Q: What does GGA-PBEsol give for HgAgMgLi (F-43m, #216)?
A: The clean-limit coherence length is 4656 nm, the product λ⟨ω²⟩ of EPC constant and mean square phonon frequency is 108 meV², the clean-limit London penetration depth is 30 nm and the ω_log is 7.6 meV.